{"formula": "Ag7PdAl intermetallic", "sg": "Imm2, #44", "xc": "LAK", "remark": "doubtful: it includes the strain energy of another functional's geometry", "formation energy referenced to the I4/mmm phases of Pd8Al and Ag8Al [meV atom⁻¹]": -22.91}